Simulation summary

La-substituted polar orthorhombic ZrO2 with La on 6.25% of cation sites and 1.56% of the O sites vacant to compensate it, (111) epitaxial film, biaxial strain of -1%, alloy modelled by one Zr30La2O63 SQS, spatially uniform switching via a tetragonal structure | r2SCAN+rVV10 | volume per cation site (TS) 34.36 Å³ | computed band gap (at the transition state) 3.92 eV
zinc blende AlN with Nd on 4.17% of the cation sites, stress-free, one quasi-random Al46Nd2N48 cell | r2SCAN+rVV10 | cell volume divided by the number of cation sites 21.44 Å³
antipolar Pbca-HfO2 with 3.12% O-site vacancies that are not charge-compensated, epitaxially constrained to the polar phase's +2% biaxially strained (111) plane, in its own most stable orientation, Hf32O62 cell | r2SCAN+rVV10 | cell volume divided by the number of cation sites 33.62 Å³ | average biaxial film stress σ_f (compressive negative) 8.2 GPa
La-substituted polar orthorhombic HfO2 with La on 6.25% of cation sites and 1.56% of the O sites vacant to compensate it, polar-phase (001) in-plane lattice, ε_∥ = -1%, this phase in its lowest-energy epitaxial orientation, single quasirandom Hf30La2O63 supercell | r2SCAN+rVV10 | cell volume divided by the number of cation sites 33.33 Å³ | average biaxial film stress σ_f (compressive negative) -4.5 GPa
Be+Zr co-substituted rocksalt GaN (cation-site fractions: 8.33% Be, 8.33% Zr), zero stress, one Ga40Be4Zr4N48 special quasirandom structure (SQS) | r2SCAN+rVV10 | cell volume divided by the number of cation sites 19.21 Å³
Mg+Mo co-substituted rocksalt AlN (cation-site fractions: 6.25% Mg, 2.08% Mo), zero stress, one Al44Mg3MoN48 special quasirandom structure (SQS) | r2SCAN+rVV10 | cell volume divided by the number of cation sites 16.72 Å³
vacancy-compensated Al-doped Zn0.67Mg0.33O in the layered hexagonal phase, kept flat, with 12.5% Al and 6.25% vacancies per cation site, zero stress, one Zn23Mg16Al6O48 special quasirandom structure (SQS) | r2SCAN+rVV10 | cell volume divided by the number of cation sites 21.46 Å³ | ratio of the c to the a lattice parameter 1.247
polar orthorhombic (Pca21) Hf0.5Zr0.5O2 with Tb on 6.25% of the cation sites and compensating vacancies on 1.56% of the O sites, stress-free, one quasi-random Hf15Zr15Tb2O63 cell | r2SCAN+rVV10 | cell volume divided by the number of cation sites 33.91 Å³ | mean polar displacement of the anions from their fluorite sites 0.274 Å